formula & space group & system & functional & remark & defect formation energy [eV] \\
\hline
In$_5$CoLa & P4/mmm & neutral lanthanum antisite on the indium site (12-fold site), pure-element reservoirs, 28-atom supercell & AM05 & doubtful: it includes the strain energy of another functional's geometry & 1.0 \\
AgMgCl$_3$ & R-3 & neutral missing silver atom, pure-element reservoirs, 40-atom supercell & TM & doubtful: it includes the strain energy of another functional's geometry & 0.8 \\
ZnBa$_3$O$_4$ & R-3c & neutral interstitial zinc, pure-element reservoirs, 32-atom supercell & optB88-vdW & doubtful: it includes the strain energy of another functional's geometry & 3.0 \\
Zr6RuIn & R-3 & neutral Ru vacancy, 32-atom cell, from the pure elements & DFT-HSE06 & doubtful: it includes the strain energy of another functional's geometry & 3.0 \\
Ag$_3$Rb$_2$FrSb$_2$ & R-3m & neutral interstitial argon atom, pure-element reservoirs, 32-atom supercell & DFT-HSE06 & doubtful: it includes the strain energy of another functional's geometry & 2.2 \\
ScY$_2$MgC & P4/mmm & neutral missing yttrium atom, pure-element reservoirs, 30-atom supercell & DFT-r2SCAN & - & 3.7 \\
CuPdSr$_2$As$_2$ & P-6m2 & neutral arsenic antisite on the copper site, pure-element reservoirs, 24-atom supercell & DFT-PBEsol & - & 0.3 \\
CaB$_{12}$Sn & Fm-3m & neutral interstitial tin, pure-element reservoirs, 56-atom supercell & DFT-PBEsol & - & 4.8 \\
ordered W$_{0.25}$Mo$_{0.75}$S$_{0.25}$Te$_{1.75}$ & Cm & neutral missing tellurium atom (site 1 of 7), pure-element reservoirs, 24-atom supercell & PET-OMat-S (machine-learned potential) & doubtful: it includes the strain energy of another functional's geometry & 2.6 \\
GaIn$_5$TeSe$_5$ & P3m1 & neutral gallium antisite on the indium site (site 4 of 5), pure-element reservoirs, 36-atom supercell & MACE-MPA-0+D3(BJ) (machine-learned potential) & - & -0.1 \\
Ge2TeS2 & Cc & neutral S-on-Te antisite, 30-atom cell, from the pure elements & revTPSS & doubtful: it includes the strain energy of another functional's geometry & -0.4 \\
WSeTe & Pmmn & neutral missing tellurium atom, pure-element reservoirs, 24-atom supercell & DFT-HSE06 & doubtful: it includes the strain energy of another functional's geometry & 3.0 \\
ZnCdGeO$_4$ & Cm & neutral missing oxygen atom (site 1 of 8), pure-element reservoirs, 28-atom supercell & DFT-r2SCAN & - & 4.0 \\
YLa$_6$S$_8$ & I4/mmm & neutral yttrium antisite on the lanthanum site, pure-element reservoirs, 30-atom supercell & DFT-HSE06 & doubtful: it includes the strain energy of another functional's geometry & 0.4 \\
CdIn2GeN4 & I-42m & neutral Cd interstitial, 32-atom cell, from the pure elements & DFT-r2SCAN & doubtful & 6.1 \\
ordered AlP$_{0.25}$As$_{0.25}$Sb$_{0.5}$ & R3m & neutral aluminum antisite on the antimony site (site 2 of 2), pure-element reservoirs, 32-atom supercell & TPSS & doubtful: it includes the strain energy of another functional's geometry & 1.9 \\